First-principles data

Within rev-vdW-DF2, Ba3Br4I4Sr [Pm] (remark: doubtful: it includes the strain energy of another functional's geometry) is found to have an energy of mixing from BaIBr and SrIBr in the Pnma structure of 3.250 meV/atom.